Simulation summary

TiTa₂SiC₄ [P3m1] / SevenNet-0 (machine-learned potential) / volume 12.9 Å³ per atom